Compound; Case; Theory; Remark; Result
a-InGaZnO4 (low density, 4.75 g/cc); O atom (bonded to 1 In and 2 Ga at 1.85 to 2.10 Å), non-defective cell, melt-quench realization 1; LAK on r²SCAN geometries; "such values missed their lab check; a learned potential made the glass"; ¹⁷O QCC (C_Q) 5.57 MHz
silanol-terminated SiO2 (α-cristobalite, (101) face) with 4.9 single ≡Si–OH sites per nm²; "C atom (in C8H21HfN2O2; bonded to 3 H and N; one of 2 alike) of the adsorbed product of the step O-Hf(NEtMe)3* + glycol → O-Hf(NEtMe)2(OCH2CH2OH)* + HNEtMe (earlier: Hf(NEtMe)4 binds at O-H and loses NEtMe as HNEtMe), θ = 0.61 nm⁻²"; PBEsol ΔSCF on r²SCAN+rVV10 geometries; "its lab check passed, but had no case like this; the product may have lower forms"; E_B(C 1s) (adsorbate-free surface E_vac = 0, calibrated to one experimental line) 290.89 eV